crystal	case	theory	remark	result
amorphous-phase SnO$_{2}$	reaction Sn-O + H2 → Sn-H + H-O of one molecule with one Sn-O bond, for one 2.05 Å Sn–O bond chosen for its low-energy transition state, attacked Sn coordinated by 5 O, leaving O by 3 Sn, Sn–O–Sn angles 102° and 131° to that bond	r2SCAN on r2SCAN+rVV10 geometries	the same calculation in r2SCAN+rVV10 missed its lab check on reaction energies; a learned potential made the glass; other bonds change too; the search is unsure in glasses with a metal; reducing the cations instead may be far more favourable; the attacked bond doesn't fully break	overall reaction energy from the free gas molecule and guest-free glass to the product (negative if downhill) -0.45 eV
AlI$_{3}$* + CuI* → AlI$_{4}$* + Cu* step on the (001) facet of the η2 phase of CuAl with Al/Cu termination, Miller indices referred to axes b < c < a	-	optB88-vdW//rev-vdW-DF2	this method puts whole depositions too far uphill	reaction energy for separately adsorbed reactants and products 0.34 eV
amorphous-phase Zr$_{2}$Al$_{2}$O$_{7}$	reaction Al-O + HCl → Al-Cl + H-O of one molecule with one Al-O bond, at one 1.74 Å bond between the attacked Al (bonded to 4 O) and the leaving O (bonded to 2 Al and 1 Zr, at 115° and 129° to the bond), selected for its low transition state	r2SCAN on r2SCAN+rVV10 geometries	the same calculation in r2SCAN+rVV10 missed its lab check on reaction energies; a learned potential made the glass; other bonds change too; the search is unsure in glasses with a metal; the molecule splits at another bond first; the attacked bond doesn't fully break	overall reaction energy from the free gas molecule and guest-free glass to the product (negative if downhill) 0.35 eV
bare (110) facet of InP	etch step *PH2 + *PH → *P + PH3(g) (PH3 forming from PH2 and a neighbouring PH; once the site has reacted with 3 HBr), lateral cell area of 1.47 nm²	r2SCAN+rVV10	not checked against measurements; the initial surface may have a lower form; the reference surface relaxed to a lower form	reaction energy to the adsorbed products, before desorption 0.64 eV
reaction Zr(cyclo[CCHCHCHCH])CpCl2* → ZrCpCl2* + cyclo[CCHCHCHCH]* on Si-terminated ZrSi2(021) (axes c < a < b)	-	RPBE//rev-vdW-DF2	this method puts whole depositions too far uphill	reaction energy for separately adsorbed reactants and products -0.38 eV
reaction Hf(N(CH3)2)2(Cp)* → Hf(N(CH3)2)(Cp)* + N(CH3)2* on Si-terminated HfSi(210) (axes b < c < a)	-	optB88-vdW//rev-vdW-DF2	this method puts whole depositions too far uphill	reaction energy for separately adsorbed reactants and products 0.43 eV
amorphous-phase Hf$_{2}$Si$_{2}$O$_{5}$N$_{2}$	reaction Hf-O + HCl → Hf-Cl + H-O of one molecule with one Hf-O bond, single bond of length 2.04 Å chosen for a low saddle-point energy, nearest neighbours 2 N and 3 O for the attacked Hf and 3 Hf for the leaving O, angles to the bond at the latter 100° and 143°	rev-vdW-DF2 on r2SCAN+rVV10 geometries	the same calculation in r2SCAN+rVV10 missed its lab check on reaction energies; a learned potential made the glass; the search is unsure in glasses with a metal; the molecule splits at another bond first; the attacked bond doesn't fully break	overall reaction energy from the free gas molecule and guest-free glass to the product (negative if downhill) -1.02 eV
bare nickel (111) facet	etch step XeF2(g) → F (on 3 Ni) + XeF (on 2 Ni) (XeF2 breaking its Xe-F bond), lateral cell area of 0.83 nm²	RPBE//r2SCAN+rVV10	not checked against measurements	energy of the product relative to the separated reactants -1.27 eV